Simulation summary

Compound; Method; Remark; ΔH(298 K) of reaction [eV]
reaction Mo(CH2CHCHCH2)3(g) + 8 O2(g) → Mo(s) + CH2CHCHCH2(g) + 8 CO2(g) + 6 H2(g); ωB97M-V with measured sublimation enthalpies; this method missed its lab check; -34.77
balanced reaction Ru(CH2CHCHCH2)(CO)3(g) + 11 H2O(g) ⟶ Ru(s) + 14 H2(g) + 7 CO2(g); ωB97M(2) with measured sublimation enthalpies; the same calculation in ωB97M-V missed its lab check; 3.39